Simulation summary

Crystal & Symmetry & System & Functional & Remark & Result \\
\hline
strontium monoselenide & Pm-3m, #221 & keeping the BaSe lattice & MS-B86bl & - & hole effective mass (harmonic mean over directions) 0.443 mₑ \\
In$_{5}$Sb$_{3}$S$_{3}$ & Pmm2, #25 & - & GGA-PBEsol & - & formation enthalpy -0.22 eV per atom \\
Cu$_{6}$WTi$_{2}$ & P6/mmm, #191 & - & EAM (force field) & - & volume per atom 13.8 A^3/atom \\
PbSiGe$_{6}$ & I-4, #82 & (110) biaxial strain, ε$_{∥}$ = -2.25%, ε$_{⊥}$ = 0 & WC & - & mean density of states in a window of roughly ±0.2 eV centred on E$_{F}$ 0.019 states/eV per atom \\
CdMo$_{2}$C & R3m, #160 & - & r²SCAN & - & formation enthalpy 0.02 eV per atom \\
Bi$_{2}$VZr$_{3}$Sc$_{3}$ & P-62m, #189 & - & AM05 & - & mean density of states in a window of roughly ±0.2 eV centred on E$_{F}$ 0.985 states/eV per atom \\
SnPdS$_{4}$ & P2/m, #10 & - & optPBE-vdW & doubtful: the gap is so narrow that the bands may be crossed or inverted & calculated smallest valence-to-conduction band gap at the same k-point 0.510 eV \\
FeAu2In & Pmmm & +3% uniaxial strain along [100] & GGA-PBEsol & - & net magnetization 0.00 μ_B/atom \\
AuMo$_{4}$GeC$_{2}$ & P-6m2, #187 & - & GGA-PBEsol & - & lowest Γ-point phonon frequency excluding acoustic modes (imaginary reported as negative) 62.38 cm-1 \\
CoCaSb$_{2}$ & P4/nmm, #129 & at 2 GPa & GGA-PBEsol & - & calculated VBM–CBM gap 0.00 eV \\
InGa3N3As & R3m & - & GGA-PBEsol & doubtful & mean density of states in a window of roughly ±0.2 eV centred on E$_{F}$ 0.148 states/eV per atom \\
SnCdZn$_{2}$Ca$_{2}$Ba & R3m, #160 & - & HSE & - & volume per atom 30.1 A^3/atom \\
AuNb$_{4}$ & Fmmm, #69 & -1.2% strain applied along the [001] axis & PET-OMAD-S (machine-learned potential) & - & E$_{strain}$ 0.918 meV per atom; tension-positive uniaxial stress -1.397 GPa \\
MgAsF$_{5}$ & Immm, #71 & - & AM05 & - & formation enthalpy -2.61 eV per atom \\
Cu$_{4}$KAs$_{3}$ & P4/mmm, #123 & - & GGA-PBEsol & - & mean density of states in a window of roughly ±0.2 eV centred on E$_{F}$ 0.470 states/eV per atom \\
C$_{4}$H$_{11}$NO$_{2}$Te & Pmn2$_{1}$, #31 & at 6 GPa & rVV10 & - & volume per atom 7.3 A^3/atom \\
GaSc$_{5}$N$_{6}$ & C2/m, #12 & (001) in-plane biaxial strain of +3% & r²SCAN & doubtful: two programs disagree under PBEsol & E$_{strain}$ 28.86 meV per atom \\
Li$_{4}$NCl & R-3m, #166 & (10-10) in-plane biaxial strain of +1.5% & r²SCAN & - & calculated VBM–CBM gap 2.20 eV \\
ordered BaIn$_{2.5}$Al$_{1.5}$ & P-4m2, #115 & - & LDA & doubtful & mean density of states in a window of roughly ±0.2 eV centred on E$_{F}$ 0.300 states/eV per atom \\
C2Cl4N3P & Cmcm & at 1.5 GPa & LDA & doubtful & electron effective mass m* 2.89 mₑ \\
CuLaF$_{6}$ & R-3, #148 & - & WC & doubtful: it includes the strain energy of another functional's geometry & formation enthalpy -2.66 eV per atom \\
Co$_{5}$NiGe$_{3}$ & P6$_{3}$/mcm, #193 & - & PBEsol+DMFT & - & maximum long-time d-shell magnetic moment in the paramagnetic phase 0.371 μB; largest instantaneous d-shell magnetic moment 1.456 μB; quasiparticle mass enhancement 1/Z 1.605 \\
Cd$_{3}$GeS$_{3}$Te & Amm2, #38 & (001) in-plane biaxial strain of -3% & r²SCAN & - & hole effective mass (harmonic mean over directions) 0.558 mₑ; E$_{strain}$ 7.419 meV per atom; half-trace of the in-plane stress tensor (compression negative) -1.500 GPa \\
Cs2Zn2SbP & P-6m2 & - & r²SCAN & doubtful: the gap is so narrow that the bands may be crossed or inverted & calculated VBM–CBM gap 0.03 eV \\
Hg$_{2}$SnZn$_{3}$S$_{6}$ & P1, #1 & -3.6% strain applied along the [100] axis & GGA-PBEsol & - & calculated VBM–CBM gap 0.33 eV \\
V$_{2}$NbP & Cmcm, #63 & - & GGA-PBEsol & - & mean density of states in a window of roughly ±0.2 eV centred on E$_{F}$ 0.621 states/eV per atom \\
CdTi$_{2}$I$_{4}$ & C2/m, #12 & (001) in-plane biaxial strain of +0.8% & GGA-PBEsol & - & volume per atom 32.5 A^3/atom \\
germanium carbide & R3m, #160 & - & LAK & - & electron effective mass m* 0.45 mₑ \\
trisilver phosphate & P-43n, #218 & (001) in-plane biaxial strain of +1.5% & r²SCAN & - & median optical transition energy E$_{med}$ 8.199 eV; E$_{strain}$ 1.626 meV per atom; half-trace of the in-plane stress tensor (compression negative) 1.435 GPa \\
Ir4N & Pm-3m & - & r²SCAN & - & mean density of states in a window of roughly ±0.2 eV centred on E$_{F}$ 1.408 states/eV per atom; elastic stiffness constant C$_{44}$ 30.53 GPa \\
wurtz-stannite CZSiS & - & +3% strain applied along the [010] axis & r²SCAN & - & electron effective mass m* 0.24 mₑ \\
AgRuF$_{6}$ & R-3, #148 & +1.2% strain applied along the [0001] axis & GGA-PBEsol & doubtful & hole effective mass (harmonic mean over directions) 3.428 mₑ \\